GW (G0W0@r2SCAN) gives gallium phosphide (start: r²SCAN) a calculated E<sub>g</sub> of 2.42 eV. Measurements on it find a band gap of 2.24 eV (300 K).